We ran rVV10 on RhTeBr (space group R3m) and found that its calculated energy gap is 0.63 eV.
We ran PET-OMAD-S (machine-learned potential) on InAlSb2 (space group R3m) (-1% biaxial strain parallel to (0001)) (remark: without LO-TO splitting) and found that its ω_max(Γ) is 306 cm-1.
When Mn3FeCo2Ni6 (space group Pmm2) is calculated with PBEsol+DMFT, the calculated energy gap is 0.00 eV.
We ran rev-vdW-DF2 on HfV2SnS8 (space group P2/m) (spins ferromagnetic) and found that its mean density of states in a window of roughly ±0.4 eV centred on E_F is 0.536 states/eV per atom, its spin polarisation of the electronic states near the Fermi level is 68.44 % and its maximum site-projected spin moment is 1.037 μ_B.
When Ag2CdSiSe2Te2 (space group Fmm2) (+1% biaxial strain parallel to (001)) is calculated with DFT (PBEsol) (remark: doubtful: the gap is so narrow that the bands may be crossed or inverted), the calculated direct band gap is 0.093 eV.
We ran HSE12s on RuCo3 (space group P-6m2) and found that its calculated energy gap is 0.00 eV.
We ran N12-SX on Sc5CuSe6S2 (space group R3m) (+0.5% biaxial strain parallel to (0001)) and found that its calculated direct band gap is 1.884 eV.
We ran PET-OMat-S (machine-learned potential) on LaAuZnBi2 (space group P3m1) and found that its cell volume per atom is 30.7 A^3/atom.
We ran rev-vdW-DF2 on SrPbZn2O2S2 (space group P3m1) and found that its optical transition energy (median) is 5.454 eV.
In experiments on HfO2 (phase not stated), the band gap is 5.55 eV. We ran GW (G₀W₀@HSE06) on cotunnite HfO2 (space group Pnma) and found that its calculated energy gap is 5.21 eV.
We ran DFT (r2SCAN) on CdCu2ZnO4 (space group Cmmm) and found that its density is 7.360 g cm⁻³, its avg. NN distance r_NN is 2.136 Å, its unit cell dimension a is 6.207 Å, its unit-cell edge length b is 8.709 Å, its cell length c is 3.079 Å and its average nearest-neighbor distance at the 6-coordinate Cu site is 2.185 Å.
When Zr2TiC2 (space group P4/mbm) is calculated with PBEsol+DMFT, the long-time d-shell moment in the paramagnet (maximum over sites) is 0.291 μ_B, the largest unscreened (instantaneous) d-shell local moment is 1.596 μ_B and the mass enhancement m*/m is 1.152.